| Crystal | Space group | System | Functional | Remark | Result | expt. |
|---|---|---|---|---|---|---|
| monoclinic Sn$_{4}$S$_{5}$TeSe$_{2}$ | Cm | point defect Bi$_\text{S}$ (site 4 of 4), 1/10 substitution | DFT-LDA | - | density of states within about 0.4 eV of the Fermi energy 0.225 states/eV per atom | - |
| trigonal TaTi$_{2}$C$_{2}$Si | P3m1 | - | DFT-LDA | - | density of states within about 0.4 eV of the Fermi energy 0.330 states/eV per atom | - |
| trigonal Pt$_{2}$STe$_{3}$ | P3m1 | - | PBE+D3(BJ) | - | density of states within about 0.4 eV of the Fermi energy 0.363 states/eV per atom | - |
| MoRu5 | P-6m2 | Co substituting for Ru (site 3 of 3), 20% Co | PW91 | - | density of states within about 0.4 eV of the Fermi energy 1.012 states/eV per atom; DOS spin polarization near E$_{F}$ -1.33 %; net spin magnetization integrated over the cell 1.153 μ_B; maximum site-projected spin moment 1.046 μ_B | - |
| cubic Li$_{2}$Pt$_{3}$B | P4$_{3}$32 | - | r2SCAN+rVV10 | - | density of states within about 0.4 eV of the Fermi energy 0.355 states/eV per atom | - |
| PtHgIn | P3m1 | - | DFT (PBEsol) | - | density of states within about 0.4 eV of the Fermi energy 0.376 states/eV per atom | - |
| cubic Zr$_{3}$VC$_{4}$ | Pm$\bar{3}$m | - | r2SCAN meta-GGA | - | density of states within about 0.4 eV of the Fermi energy 0.330 states/eV per atom | - |
| WMo3N4 | P-6m2 | S substituting for N (next to 3 Mo and 3 W), 25% S | DFT (PBEsol) | - | density of states within about 0.4 eV of the Fermi energy 0.550 states/eV per atom | - |
| Au | - | - | WC | - | density of states within about 0.4 eV of the Fermi energy 0.295 states/eV per atom; polycrystalline shear modulus in the Voigt-Reuss-Hill approximation 34.09 GPa; Young's modulus (Voigt–Reuss–Hill average) 96.58 GPa; single-crystal elastic constant C11 211.0 GPa; single-crystal elastic constant C12 184.1 GPa; single-crystal elastic constant C44 62.29 GPa | shear modulus 28 GPa (hard), Young's modulus 77 GPa (298 K, commercially pure), C11 192.9 GPa (fcc, single crystal, 298 K, adiabatic), C12 162 GPa (cubic, single crystal, 298 K, adiabatic), C44 42 GPa (cubic, single crystal, 296.5 K) |
| orthorhombic CoNiSi$_{4}$ | Imma | - | DFT (PBE) | - | density of states within about 0.4 eV of the Fermi energy 0.202 states/eV per atom | - |
| YCo2B2 | I4/mmm | - | DFT-LDA | - | density of states within about 0.4 eV of the Fermi energy 0.381 states/eV per atom | - |
| monoclinic NiAl$_{5}$ | P2/m | - | r2SCAN meta-GGA | - | density of states within about 0.4 eV of the Fermi energy 0.349 states/eV per atom | - |
| monoclinic TaNbW$_{2}$SSe$_{7}$ | Pm | - | r2SCAN+D3(BJ) | - | density of states within about 0.4 eV of the Fermi energy 0.330 states/eV per atom; Nb$_{2}$W$_{2}$SSe$_{7}$–Ta$_{2}$W$_{2}$SSe$_{7}$ mixing energy (Pm endmembers as reference) -0.798 meV/atom | - |
| Sn4P3 | R-3m | - | SCAN | doubtful | density of states within about 0.4 eV of the Fermi energy 0.289 states/eV per atom | - |
| tetragonal MoSiC$_{2}$ | P$\bar{4}$m2 | - | DFT (PBEsol) | - | density of states within about 0.4 eV of the Fermi energy 0.632 states/eV per atom; polycrystalline shear modulus in the Voigt-Reuss-Hill approximation 65.62 GPa; Young's modulus (Voigt–Reuss–Hill average) 178.8 GPa; single-crystal elastic constant C11 337.0 GPa; single-crystal elastic constant C12 113.6 GPa; single-crystal elastic constant C13 178.0 GPa | - |
| L12 Au3Ag | Pm-3m | neutral Au-on-Ag antisite, 32-atom cell | DFT (PBEsol) | - | density of states within about 0.4 eV of the Fermi energy 0.291 states/eV per atom | - |
| ScZnSi | P-6m2 | - | r2SCAN meta-GGA | doubtful: it relaxed to a cell whose proportions differ from the given one's by over 8% | density of states within about 0.4 eV of the Fermi energy 0.505 states/eV per atom | - |
| cubic Ni$_{4}$Al$_{3}$Sn | Im$\bar{3}$m | point defect Al$_\text{Ni}^{×}$, 32-site supercell | DFT (PBEsol) | - | density of states within about 0.4 eV of the Fermi energy 0.301 states/eV per atom | - |
| AlB3P2Sb2 | Cmm2 | Si substituting for P, 1 in 8 | r2SCAN meta-GGA | - | density of states within about 0.4 eV of the Fermi energy 0.114 states/eV per atom | - |
| TaNbC2 | P4/mmm | - | r2SCAN meta-GGA | - | density of states within about 0.4 eV of the Fermi energy 0.328 states/eV per atom | - |
| SrPd2As2 | P2/m | - | DFT (PBE) | - | density of states within about 0.4 eV of the Fermi energy 0.408 states/eV per atom | - |
| W3MoB8 | P3m1 | - | DFT (PBE) | - | density of states within about 0.4 eV of the Fermi energy 0.283 states/eV per atom | - |
| 9R Li | - | - | WC | - | density of states within about 0.4 eV of the Fermi energy 0.468 states/eV per atom | - |
| monoclinic HfTa$_{2}$Nb$_{3}$N$_{6}$ | Pm | - | rev-vdW-DF2 | - | density of states within about 0.4 eV of the Fermi energy 0.270 states/eV per atom | - |
| AcH2 | Fm-3m | N substituting for H, 1 in 32 | r2SCAN meta-GGA | - | density of states within about 0.4 eV of the Fermi energy 0.279 states/eV per atom | - |
| TaCu | R-3m | neutral Cu-on-Ta antisite, 32-atom cell | DFT (PBEsol) | - | density of states within about 0.4 eV of the Fermi energy 0.728 states/eV per atom | - |
| tetragonal BaSc$_{4}$Si$_{3}$ | P4/mmm | point defect Mn$_\text{Sc}$, with 6.25% manganese | DFT (PBE) | - | density of states within about 0.4 eV of the Fermi energy 0.786 states/eV per atom; DOS spin polarization near E$_{F}$ -1.51 %; net spin magnetization integrated over the cell 2.712 μ_B; maximum site-projected spin moment 3.644 μ_B | - |
| Pt2GeSi | P21/m | - | WC | - | density of states within about 0.4 eV of the Fermi energy 0.282 states/eV per atom | - |
| cubic MoSi | P2$_{1}$3 | point defect Ga$_\text{Si}$, with 12.5% gallium | r2SCAN meta-GGA | doubtful: the average over energy may be far from the value at the Fermi level itself, and can even change the other way | density of states within about 0.4 eV of the Fermi energy 0.589 states/eV per atom | - |
| monoclinic CSi$_{5}$ | C2/m | point defect P$_\text{C}$, 1/6 substitution | r2SCAN meta-GGA | - | density of states within about 0.4 eV of the Fermi energy 0.088 states/eV per atom | - |
| trigonal NbWS$_{3}$Se | P3m1 | point defect Br$_\text{S}$ (site 3 of 3), with 16.7% bromine | vdW-DF | - | density of states within about 0.4 eV of the Fermi energy 0.588 states/eV per atom | - |
| tetragonal Ti$_{2}$Zn$_{5}$Rh | I4/mmm | - | LAK | - | density of states within about 0.4 eV of the Fermi energy 0.718 states/eV per atom | - |